We ran hybrid DFT (HSE06) on CdSc2Zr in #123 ((001)-plane biaxial strain: +2.25%) and found that its electronic density of states near the Fermi level (within about 0.2 eV) is 0.563 states/eV per atom and its average v_F is 3.347 10⁵ m/s.

We ran DFT-PBEsol on ZrNbW in #74 and found that its computed band gap is 0.00 eV.

When Pb7Se3Te4 in #166 (uniaxial strain ∥ [0001]: +1.6%, transverse dimensions constant) is calculated with DFT (r2SCAN), the electron effective mass m* is 0.15 m_e.

When AlGeP in #156 is calculated with DFT-PBEsol, the B_0 is 80 GPa.

When C24H16S2 in #14 (at 1 gigapascals) is calculated with SCC-DFTB+LJ (tight binding) (remark: doubtful), the hole effective mass (harmonic mean over directions) is 5.872 m_e.

We ran DFT-PBEsol on CrHfCN in #14 (remark: doubtful: it relaxed to a cell whose proportions differ from the given one's by over 8%) and found that its electronic density of states near the Fermi level (within about 0.4 eV) is 0.501 states/eV per atom, its spin polarization near the Fermi level is 11.33 %, its frequency of the highest optical mode at Γ in the computed cell is 733.5 1/cm, its maximum site-projected spin moment is 0.967 Bohr magnetons and its E − E(I-4m2 ordering) is -21.87 meV/atom.

As measured, SnS2 (P-3m1) at ambient pressure has a refractive index of 2.85 (at 589 nm, middle principal value). We ran HSE06+D3(BJ) on 4H-tin disulfide (at 6 gigapascals) and found that its strong-absorption onset (α = 10 μm⁻¹) is 3.112 eV, its reflectance at 589 nm is 24.46 %, its real refractive index (589 nm) is 2.957, its imaginary part of the refractive index at 589 nm is 0.001, its real refractive index (193 nm) is 3.114 and its imaginary part of the refractive index at 193 nm is 1.926.

We ran DFT-PBEsol on Sr2RuZrO6 in #123 and found that its cell volume per atom is 13.1 A^3/atom.

When lithium oxide (Li2O) in #62 ((100)-plane biaxial strain: +1.5%) is calculated with hybrid DFT (HSE06), the computed minimum direct band gap is 7.201 eV, the hole effective mass (harmonic mean over directions) is 1.448 m_e, the E(ε) − E(0) is 1.246 meV/atom and the mean in-plane stress σ_∥ (positive = tensile) is 2.341 GPa.

When CIF3 in Cmc21 (+1.5% biaxial strain in the (010) plane) is calculated with r2SCAN+D3(BJ), the E(ε) − E(0) is -0.432 meV/atom and the mean in-plane stress σ_∥ (positive = tensile) is 0.211 GPa.

When TaNb2Mo2W6 in #8 ((100)-plane biaxial strain: -2%) is calculated with hybrid DFT (HSE06), the electronic density of states near the Fermi level (within about 0.4 eV) is 0.354 states/eV per atom, the E(ε) − E(0) is 21.48 meV/atom and the mean in-plane stress σ_∥ (positive = tensile) is -10.73 GPa.

When CsErS2 in #166 is calculated with WC, the computed band gap is 0.00 eV.